We ran MACE-MPA-0+D3(BJ) (machine-learned potential) on Zn3Mg3Se5O (space group R32) (remark: doubtful: the cell and its end members may not have kept one structure) and found that its ΔH_mix relative to MgZnO2 (P-6m2) and MgZnSe2 (P-6m2) is 117.6 meV per atom.
We ran r2SCAN on ordered Mg1.5Zn1.5Se2O (space group R32) (remark: doubtful: the cell and its end members may not have kept one structure) and found that its ΔH_mix relative to MgZnO2 (P-6m2) and MgZnSe2 (P-6m2) is 329.1 meV per atom.
When Zn3Mg3SeO5 (space group R32) is calculated with PBEsol+D3 (remark: doubtful: the cell and its end members may not have kept one structure), the ΔH_mix relative to MgZnO2 (P-6m2) and MgZnSe2 (P-6m2) is 158.0 meV per atom.